First-principles data

| compound | space group | functional | magnetic moment [μB per atom] |
|---|---|---|---|
| Sr2Pb3F10 | R-3m | r2SCAN+rVV10 | 0.00 |
| Ca2Co2RuGe5 | Ibam | r2SCAN | 0.00 |
| triclinic SbCl₅·H₂O | No. 1 | r2SCAN+D4 | 0.00 |
| tetragonal NbMo₂O₆ | No. 136 | PBEsol | 0.00 |
| SrPdF4 | I4/mcm | PBE | 0.00 |
| monoclinic K₂AgCuF₆ | No. 14 | r2SCAN | 0.00 |
| CsBaRhH6 | F-43m | r2SCAN | 0.00 |
| rhombohedral BaPb₂I₆ | No. 148 | vdW-DF-cx | 0.00 |
| orthorhombic Zr₂Sn₂Se₅S | No. 31 | HSE06+D3 | 0.00 |
| trigonal BaIr₂As₂ | No. 154 | r2SCAN+rVV10 | 0.00 |
| tetragonal VMnNi₂Sb₂ | No. 115 | r2SCAN | 1.00 |
| tetragonal NaBaCo₂O₄ | No. 82 | r2SCAN+U | 0.12 |
| ZrSnF6 | R-3 | r2SCAN | 0.00 |
| orthorhombic Cs₂Zn₃S₄ | No. 72 | HSE06 | 0.00 |
| monoclinic CrTcO₄ | No. 14 | r2SCAN+U | 0.00 |
| triclinic SbAsCl₅F₃ | No. 2 | r2SCAN+D4 | 0.00 |